First-principles data

We ran PBEsol on AgInSn in F-43m and found that its min. optical phonon freq. at Γ (imag. as negative) is 103.2 1/cm.

When Ga4P3Bi in I-42m is calculated with PBEsol, the min. optical phonon freq. at Γ (imag. as negative) is 65.33 1/cm, the absorption edge at α = 10 μm⁻¹ is 1.627 eV, the reflectivity at 589 nm is 43.94 %, the n(589 nm) is 4.491, the optical constant k at λ = 589 nm is 1.375 and the n(193 nm) is 1.075.

When Ni<sub>5</sub>Au<sub>3</sub> in Cmmm, orthorhombic is calculated with EAM (force field), the min. optical phonon freq. at Γ (imag. as negative) is 57.83 1/cm.

We ran PBEsol on TiFe2Zn in P4/mmm (remark: doubtful) and found that its min. optical phonon freq. at Γ (imag. as negative) is 168.7 1/cm.

We ran PET-OMAD-S (machine-learned potential) on Ga<sub>5</sub>Sb<sub>2</sub>AsTe<sub>3</sub> in Pmm2, orthorhombic and found that its min. optical phonon freq. at Γ (imag. as negative) is 30.84 1/cm.

When BeSnGe<sub>2</sub>As<sub>4</sub> in I-42m, tetragonal is calculated with PET-MAD-S 1.6 (machine-learned potential), the min. optical phonon freq. at Γ (imag. as negative) is 65.38 1/cm.

When PuFe3B2 in P6/mmm is calculated with MACE-MPA-0 (machine-learned potential), the min. optical phonon freq. at Γ (imag. as negative) is 83.03 1/cm.

We ran PET-OMat-S (machine-learned potential) on SiNi<sub>3</sub>Ge<sub>2</sub> in P3m1, trigonal and found that its min. optical phonon freq. at Γ (imag. as negative) is 34.48 1/cm.

We ran PBEsol on Ca<sub>2</sub>PtNi<sub>3</sub> in R-3m, rhombohedral and found that its min. optical phonon freq. at Γ (imag. as negative) is 125.9 1/cm.

We ran HSE06 on HfNiAgAl in F-43m, cubic and found that its min. optical phonon freq. at Γ (imag. as negative) is 128.8 1/cm.

We ran PET-OMAD-S (machine-learned potential) on Cs2PdTeO6 in P-3m1 and found that its min. optical phonon freq. at Γ (imag. as negative) is 27.30 1/cm.

We ran PET-OMat-S+D3(BJ) (machine-learned potential) on half-Heusler YNiBi in F-43m (+2% biaxial strain in the (001) plane) and found that its min. optical phonon freq. at Γ (imag. as negative) is 139.6 1/cm.